Calculated properties

An iodine dopant on a selenium site (I_Se) (3-fold site) in orthorhombic Sb₂Se₃ (sublattice concentration 1/24) was studied in PET-MAD-S 1.6+D3(BJ) (machine-learned potential), where its energy of substitution equals -0.09 eV. rhombohedral Hf₃NbN₄ (space group R3̄m) was studied in HSE06 hybrid DFT (remark: doubtful), where its electronic density of states near the Fermi level (within about 0.4 eV) equals 0.284 states/eV per atom. Within HSE06 hybrid DFT, K substituting for Cs (10-fold site) in Cs3GeF7 (space group P4/mbm) (8.33% K) is found to have a unit-cell edge length a of 8.479 Å, a unit-cell parameter c of 6.220 Å, an average nearest-neighbor distance at the 10-coordinate dopant site of 3.062 Å and a ΔV_atom/V_atom of -1.771 %. Within r2SCAN meta-GGA, a germanium dopant on a sulfur site (Ge_S) in greenockite (CdS) (sublattice concentration 1/24) is found to have a unit-cell edge length a of 4.153 Å, a unit-cell parameter c of 6.847 Å, an average nearest-neighbor distance at the 4-coordinate dopant site of 2.659 Å and a ΔV_atom/V_atom of 0.680 %. triclinic La₄YSc₃O₁₂ (space group P1̄) was studied in r2SCAN meta-GGA (remark: doubtful: it includes the strain energy of another functional's geometry), where its ΔE_f equals -3.86 eV per atom. the monoclinic TlNbOF₄ (100) surface (space group C2) (thickness t = 4.6 Å) was studied in HISS, where its calculated E_gap equals 6.21 eV. Within DFT (PBEsol), the tetragonal TiCoAgAl (110) surface (space group P4mm) (thickness t = 16.1 Å) is found to have a surface energy of 1.62 J/m^2. Within TPSSh, MgAl₂O₄ spinel is found to have a calculated largest energy gap near the Fermi level of 6.509 eV and a calculated gap between the highest occupied and lowest unoccupied levels of 6.509 eV. Within DFT (PBEsol), neutral potassium in an interstitial position (Kᵢ) in monoclinic WAs₂ (space group C2/m) (As-rich limit, 36-atom supercell) is found to have a defect formation enthalpy ΔH_f of 7.61 eV. Within r2SCAN meta-GGA, a carbon dopant on a nitrogen site (C_N) in tetragonal Sc₄Ge₂N (space group I4/mmm) (sublattice concentration 1/5) is found to have an electronic density of states near the Fermi level (within about 0.4 eV) of 0.607 states/eV per atom. Within DFT (PBEsol), the C54 RuAl₂ (001) surface (thickness t = 6.6 Å) is found to have a workfunction of 4.54 eV. fcc Ir (space group Fm3̄m) was studied in r2SCAN meta-GGA, where its electronic density of states near the Fermi level (within about 0.2 eV) equals 0.878 states/eV per atom and its avg. Fermi velocity v_F equals 8.159 10⁵ m/s.